compound	space group	functional	remark	result	experimental value
MoP₃S₂	P3̄m1	r²SCAN+rVV10	without LO-TO splitting	highest phonon wavenumber at q = 0 (without LO–TO splitting) 559 cm⁻¹	-
RbClF₄	P4/mmm	r²SCAN+rVV10	-	total magnetic moment per atom 0.00 μB per atom	-
Ni₂PdBe₂ intermetallic	I4/mmm	r2SCAN	-	average volume per atom 10.0 A^3/atom	-
Tl5InTe4	P-1	r²SCAN+rVV10	-	formation energy per atom -0.34 eV atom⁻¹	-
Na₂SrSe₂ (sodium strontium selenide)	P3̄m1	G0W0 from r²SCAN, before the exciton	-	calculated QP gap Eg (G₀W₀, no e–h interaction) 4.30 eV	-
FePd intermetallic	P4/nmm	r2SCAN	-	largest atomic magnetic moment 3.19 Bohr magnetons; μ_0M_s 1.44 T; absolute spin polarisation at the Fermi level 61 %; ferromagnetic stabilization energy relative to the lowest competing magnetic order 8 meV per magnetic atom	FePd (CuAu (L1_0) type, ordered, P4/mmm): ordered moment = 2.9 μB (for Fe, extrapolated to 0 K, neutron diffraction and magnetization); FePd (L1_0, P4/mmm): saturation magnetisation = 1.382 T (298 K)
ReH₃CO₃	Pmn2₁	r²SCAN+rVV10	-	total magnetic moment per atom 0.00 μB per atom	-
vacancy-ordered double perovskite Cs₂WCl₆	-	r²SCAN+U	-	largest atomic magnetic moment 1.27 Bohr magnetons; μ_0M_s 0.00 T; ferromagnetic stabilization energy relative to the lowest competing magnetic order -1 meV per magnetic atom	-
CaAu₂Sn₂ intermetallic	P4/nmm	r2SCAN	-	ρ_calc 9.19 g/cc; cohesive energy Ec 3.59 eV atom⁻¹; DOS(EF) 0.328 per eV per atom	-
K₃Cu₂O₄ (potassium copper oxide)	Cmcm	r2SCAN	-	largest atomic magnetic moment 0.58 Bohr magnetons; μ_0M_s 0.00 T; ferromagnetic stabilization energy relative to the lowest competing magnetic order -4 meV per magnetic atom	-
Li₄Ga₃H₁₂(BH₄)	Cm	r2SCAN	-	average volume per atom 10.4 A^3/atom	-
CuBe₃ intermetallic	R3m	PBE	-	total magnetic moment per atom 0.00 μB per atom	-